formula  case  functional  remark  result
Sb-doped 2H-WSe2 (P63/mmc, 6.25% of Se sites substituted, 2.0×10²¹ cm⁻³)  periodically doped bulk layered solid, neutral dopants, cell held at the pristine r2SCAN+rVV10 size and shape, no spin-orbit interaction  LAK on r²SCAN+rVV10 geometries  the same calculation in HSE06 missed its lab check  conductivity effective mass along c for the undoped host with rigid bands at the same hole concentration 1.44 mₑ; optical mass m*_opt normal to c (undoped host, rigid bands, same hole concentration) 0.738 mₑ
InN:S (P6₃mc) with [S] = 4.5×10²⁰ cm⁻³ (1.39% of N sites)  periodic charge-neutral doping, pristine r2SCAN lattice constants, SOC not included  TASK on r²SCAN geometries  the same calculation in HSE06 missed its lab check  electron optical mass parallel to c for the rigid-band host at equal carrier concentration 0.288 mₑ; Drude effective mass transverse to the c axis of the dopant-free host with the same number of electrons in rigid bands 0.318 mₑ
wz-CdSe (P6_3mc) with 2.78% I substitution on the Se sublattice, 4.9×10²⁰ cm⁻³  non-SOC calculation, ordered array of charge-neutral dopants, undoped r2SCAN+rVV10 cell parameters  TASK on r²SCAN geometries  the same calculation in HSE06 missed its lab check  electron optical mass parallel to c for the rigid-band host at equal carrier concentration 0.311 mₑ; Drude effective mass transverse to the c axis of the dopant-free host with the same number of electrons in rigid bands 0.357 mₑ
P-3m1 HfS2 doped with 6.2×10^20 cm^-3 Br on S sites (2.08% substitution)  periodically doped bulk layered solid, neutral dopants, cell held at the pristine r2SCAN+rVV10 size and shape, no spin-orbit interaction  r²SCAN on r²SCAN+rVV10 geometries  the same calculation in HSE06 missed its lab check  electron optical mass parallel to c for the rigid-band host at equal carrier concentration 3.53 mₑ; Drude effective mass transverse to the c axis of the dopant-free host with the same number of electrons in rigid bands 0.498 mₑ